Simulation summary

We ran RPBE on rescaled r2SCAN geometries on the bound O–vacancy pair, with the vacancy on the Ir site, in iridium monosilicide (IrSi) (Pnma) (remark: not checked against measurements) and found that its log10 of the vacancy-to-host-atom ratio at which half of the oxygen is trapped at 100 °C is -30.2, its log10 of the vacancy-to-host-atom ratio at which half of the oxygen is trapped at 400 °C is -16.7 and its log10 of the vacancy-to-host-atom ratio at which half of the oxygen is trapped at 800 °C is -10.4.
When O trapped at a vacancy of Si in RhSi (Pnma) is calculated with RPBE on rescaled r2SCAN geometries (remark: not checked against measurements), the log10 of the vacancy-to-host-atom ratio at which half of the oxygen is trapped at 100 °C is -23.2, the log10 of the vacancy-to-host-atom ratio at which half of the oxygen is trapped at 400 °C is -13.1 and the log10 of the vacancy-to-host-atom ratio at which half of the oxygen is trapped at 800 °C is -8.4.
When O trapped at a vacancy of Ti in TiSi (Pnma) is calculated with RPBE on rescaled r2SCAN geometries (remark: not checked against measurements), the log10 of the vacancy-to-host-atom ratio at which half of the oxygen is trapped at 100 °C is -13.7, the log10 of the vacancy-to-host-atom ratio at which half of the oxygen is trapped at 400 °C is -7.7 and the log10 of the vacancy-to-host-atom ratio at which half of the oxygen is trapped at 800 °C is -5.0.
We ran r²SCAN on the bound O–vacancy pair, with the vacancy on the Cu site, in copper dialuminide (CuAl2) (I4/mcm) (remark: not checked against measurements) and found that its log10 of the vacancy-to-host-atom ratio at which half of the oxygen is trapped at 100 °C is -2.8, its log10 of the vacancy-to-host-atom ratio at which half of the oxygen is trapped at 400 °C is -2.1 and its log10 of the vacancy-to-host-atom ratio at which half of the oxygen is trapped at 800 °C is -1.7.
We ran r2SCAN+rVV10 on rescaled r2SCAN geometries on vacancy-trapped oxygen in tantalum (Ta) (Im-3m) (remark: not checked against measurements) and found that its log10 of the vacancy-to-host-atom ratio at which half of the oxygen is trapped at 100 °C is -12.4, its log10 of the vacancy-to-host-atom ratio at which half of the oxygen is trapped at 400 °C is -7.0 and its log10 of the vacancy-to-host-atom ratio at which half of the oxygen is trapped at 800 °C is -4.5.
We ran r²SCAN on vacancy-trapped oxygen in molybdenum (Mo) (Im-3m) (remark: not checked against measurements) and found that its log10 of the vacancy-to-host-atom ratio at which half of the oxygen is trapped at 100 °C is -36.2, its log10 of the vacancy-to-host-atom ratio at which half of the oxygen is trapped at 400 °C is -19.7 and its log10 of the vacancy-to-host-atom ratio at which half of the oxygen is trapped at 800 °C is -12.1.
When the bound O–vacancy pair, with the vacancy on the Mo site, in Mo3Al (Pm-3n) is calculated with PBEsol on rescaled r2SCAN geometries (remark: not checked against measurements), the log10 of the vacancy-to-host-atom ratio at which half of the oxygen is trapped at 100 °C is -30.7, the log10 of the vacancy-to-host-atom ratio at which half of the oxygen is trapped at 400 °C is -17.2 and the log10 of the vacancy-to-host-atom ratio at which half of the oxygen is trapped at 800 °C is -11.0.
We ran r2SCAN+rVV10 on rescaled r2SCAN geometries on O trapped at a vacancy of Si in RuSi (Pm-3m) (remark: not checked against measurements) and found that its log10 of the vacancy-to-host-atom ratio at which half of the oxygen is trapped at 100 °C is -15.2, its log10 of the vacancy-to-host-atom ratio at which half of the oxygen is trapped at 400 °C is -8.4 and its log10 of the vacancy-to-host-atom ratio at which half of the oxygen is trapped at 800 °C is -5.3.
When the bound O–vacancy pair, with the vacancy on the Al site, in platinum dialuminide (PtAl2) (Fm-3m) is calculated with r2SCAN+rVV10 on rescaled r2SCAN geometries (remark: not checked against measurements; a lower, broken-up form of the interstitial isn't counted), the log10 of the vacancy-to-host-atom ratio at which half of the oxygen is trapped at 100 °C is -14.1, the log10 of the vacancy-to-host-atom ratio at which half of the oxygen is trapped at 400 °C is -7.9 and the log10 of the vacancy-to-host-atom ratio at which half of the oxygen is trapped at 800 °C is -5.0.